{"formula": "Rh self-diffusion along the coincidence interface of Rh(111) with N-terminated wurtzite AlN(000-1)", "case": "4:3 heterointerface supercell, azimuthal angle 30°, misfit strain of -0.1% and -0.1% accommodated in AlN", "xc": "DFT (PBEsol)", "remark": "the same calculation in r2SCAN missed its lab check; an idealized interface; may depend on the cell's width", "Em^SIA along [1̄01] for Rh [eV]": 0.12, "Em^SIA along [12̄1] for Rh [eV]": 0.12}